| Compound | Space group | Method | Result |
|---|---|---|---|
| VSbO2Cl | P21/m | r²SCAN+U | nearest-neighbour Sb–O distance 2.00 Å; nearest-neighbour V–O distance 2.14 Å; nearest-neighbour V–Cl distance 2.50 Å |
| K2NaTlAs2 | Ibam | r²SCAN+rVV10 | nearest-neighbour Tl–As distance 2.80 Å; nearest-neighbour Na–As distance 2.98 Å; nearest-neighbour K–As distance 3.40 Å |
| Zr2ON2 | P1 | r2SCAN | nearest-neighbour Zr–N distance 2.10 Å; nearest-neighbour Zr–O distance 2.13 Å |
| monoclinic Li3CrF6 | - | r²SCAN+U | nearest-neighbour Li–F distance 1.83 Å; nearest-neighbour Cr–F distance 1.90 Å |